| compound | case | theory | remark | ¹⁷O NMR quadrupolar coupling parameter C_Q [MHz] |
|---|---|---|---|---|
| amorphous InGaZnO4 | O atom (bonded to 2 In, 1 Ga and 1 Zn; 2.63 Å from the defect) at an O vacancy (charge 0; the missing O was bonded to 2 In and 2 Ga; nearest metals In at 1.6 Å, Ga at 2.0 Å, Ga at 2.4 Å, In at 2.6 Å and Zn at 2.9 Å) | HSE06 on r2SCAN geometries | such values missed their lab check; a learned potential made the glass; the sign means little, as η is near 1 | -3.74 |